Formula; System; Functional; Remark; Segregation energy from an interstitial site in bulk RuAl (negative if bound) [eV]
interstitial carbon at the Σ = 9 (221)[11̄0] symmetrical tilt grain boundary in RuAl with the CsCl structure; most stable interstitial site, solute coverage of 1 atom per 0.80 nm²; r2SCAN meta-GGA; not checked against measurements; -0.97